Simulation summary

Crystal, Symmetry, Functional, Frequency of the lowest Γ-point optical mode (negative values denote imaginary frequencies) [cm-1]
MnSb2FeO6, R3, SevenNet-l3i5 (machine-learned potential), -225.1
orthorhombic Cd2ZnSeTe2, "Imm2, no. 44", Stillinger-Weber (force field), 65.73